Calculated properties

When K3Cl2I (P-6m2, #187) (at 4 GPa) is calculated with LDA, the ΔV/V0 is -13.11 %. When BeCdNCl (P3m1, #156) (at 10 GPa) is calculated with PBEsol, the ΔV/V0 is -13.35 %.